Formula & Space group & Case & Method & Remark & Result \\
\hline
SnGe3SSe3 & Pm & - & rev-vdW-DF2 & - & shortest Se nearest-neighbour distance 2.576 Å; maximum first-shell bond length around selenium 2.837 Å \\
Pb$_{7}$Bi$_{4}$Se$_{13}$ (lead bismuth selenide) & C2/m & - & DFT-PBEsol & - & shortest Se nearest-neighbour distance 2.774 Å; maximum first-shell bond length around selenium 3.605 Å \\
ordered GeSe$_{0.5}$Te$_{0.5}$ & Cm & - & DFT (r2SCAN) & - & shortest Se nearest-neighbour distance 2.608 Å; maximum first-shell bond length around selenium 3.245 Å \\
zirconium triselenide (ZrSe$_{3}$) & P2$_{1}$/m & - & r2SCAN+D3(BJ) & - & shortest Se nearest-neighbour distance 2.347 Å; maximum first-shell bond length around selenium 2.883 Å \\
ordered NbReSe$_{3.5}$Te$_{0.5}$ & Pm & - & PBE+D3(BJ) & - & shortest Se nearest-neighbour distance 2.472 Å; maximum first-shell bond length around selenium 2.615 Å \\
CrNbS$_{2}$Se$_{2}$ & P2/m & - & rev-vdW-DF2 & - & shortest Se nearest-neighbour distance 2.510 Å; maximum first-shell bond length around selenium 2.598 Å \\
ordered Sn$_{0.5}$Ge$_{0.5}$Se$_{2}$ & P$\bar{3}$m1 & applied [0001]–[1$\bar{1}$00] shear of +4.5% & PBE+D3(BJ) & doubtful & shortest Se nearest-neighbour distance 2.583 Å \\
monoclinic gallium(III) selenide & - & - & DFT-PBEsol & - & shortest Se nearest-neighbour distance 2.356 Å; maximum first-shell bond length around selenium 2.472 Å \\
ordered Cd$_{0.5}$Hg$_{0.5}$Se$_{0.75}$Te$_{0.25}$ & Pm & applied [100]–[001] shear of +4.5% & DFT-PBEsol & doubtful: the cell may not be fully relaxed & shortest Se nearest-neighbour distance 2.633 Å \\
SnPt$_{3}$Se$_{8}$ (tin platinum selenide) & C2/m & - & PBE+D3(BJ) & - & shortest Se nearest-neighbour distance 2.526 Å; maximum first-shell bond length around selenium 2.714 Å \\
W$_{2}$MoS$_{3}$Se$_{3}$ & Cm & - & PBE+D3(BJ) & - & shortest Se nearest-neighbour distance 2.526 Å; maximum first-shell bond length around selenium 2.536 Å \\
TaMoSe$_{4}$ (tantalum molybdenum selenide) & Cm & - & PBE+D3(BJ) & - & shortest Se nearest-neighbour distance 2.544 Å; maximum first-shell bond length around selenium 2.576 Å \\
K2Na3Ag3Se4 & Cm & - & DFT-PBE & - & shortest Se nearest-neighbour distance 2.484 Å; maximum first-shell bond length around selenium 2.854 Å \\
Ti3Se2O4 & C2 & - & DFT-PBE & - & shortest Se nearest-neighbour distance 2.410 Å; maximum first-shell bond length around selenium 2.423 Å \\
ordered WS$_{1.75}$Se$_{0.25}$ & Pm & - & PBE+D3(BJ) & - & shortest Se nearest-neighbour distance 2.527 Å; maximum first-shell bond length around selenium 2.529 Å \\
Al8Te2Se5S & Pm & - & PBE+D3(BJ) & - & shortest Se nearest-neighbour distance 2.438 Å; maximum first-shell bond length around selenium 2.492 Å \\
HfZrSe4 & C2/m & - & PBE+D3(BJ) & - & shortest Se nearest-neighbour distance 2.665 Å; maximum first-shell bond length around selenium 2.686 Å \\
ordered NbWS$_{0.5}$Se$_{3.5}$ & Pm & - & PBE+D3(BJ) & - & shortest Se nearest-neighbour distance 2.531 Å; maximum first-shell bond length around selenium 2.602 Å \\
SbVSe$_{2}$Te$_{2}$ & P2/m & - & DFT-PBEsol & - & shortest Se nearest-neighbour distance 2.458 Å; maximum first-shell bond length around selenium 2.770 Å \\
Sb6S2Se3Te4 & Cm & - & PBE+D3(BJ) & - & shortest Se nearest-neighbour distance 2.781 Å; maximum first-shell bond length around selenium 2.823 Å \\
BiSbSeTe2 & Cm & - & r2SCAN+D3(BJ) & - & shortest Se nearest-neighbour distance 2.709 Å; maximum first-shell bond length around selenium 3.285 Å \\
Pb$_{7}$SSe$_{3}$Te$_{3}$ & Cm & - & DFT (r2SCAN) & - & shortest Se nearest-neighbour distance 3.004 Å; maximum first-shell bond length around selenium 3.418 Å \\
ZnC$_{2}$Se$_{2}$ & Pc & - & DFT-PBEsol & - & shortest Se nearest-neighbour distance 1.918 Å; maximum first-shell bond length around selenium 2.073 Å \\
ordered CdS$_{0.5}$Se$_{0.25}$Te$_{0.25}$ & Cm & - & DFT (r2SCAN) & - & shortest Se nearest-neighbour distance 2.651 Å; maximum first-shell bond length around selenium 2.692 Å \\